With r2SCAN+rVV10, we obtain for the band of the Si-O stretch of O bonded to Hf and Si (the lower in wavenumber of 2 such; one mode per cell) at the reacting site after the step O-H* + O-Hf(C5H5)(NMe2)2* → (O)2Hf(C5H5)(NMe2)* + HNMe2 (earlier: HfCp(NMe2)3 binds at O-H and loses NMe2 as HNMe2) on a-SiO₂ (4.1 OH/nm²) (cell covering 1.5 square nanometres) (remark: not checked against measurements; one small patch, and a learned potential made the glass; the product may have lower forms) an integrated IR absorption intensity per cell, polarised along the surface normal of 7.4 km/mol.
Calculations on the band of the N-H stretch of NH bonded to two Si (6 modes per cell) on (10-10) face of beta-Si₃N₄ carrying 4.5 NH₂ sites and 4.5 NH sites per nm² (cell covering 1.3 square nanometres) with rev-vdW-DF2 (remark: not checked against measurements) yield an integrated IR absorption intensity per cell, polarised along the surface normal of 19 km/mol.
Calculations on the band of the rock of SiH3 bonded to Ge (2 modes per cell) at the reacting site before the step SiH3* → SiH* + H2(g) (at two bonded surface atoms (Ge-SiH3 and Ge-H)) on Si(110) covered with hydrogen except at the reacting site (cell covering 1.3 square nanometres) with rev-vdW-DF2 (remark: not checked against measurements) yield an integrated IR absorption intensity per cell, polarised along the surface normal of 1.8 km/mol.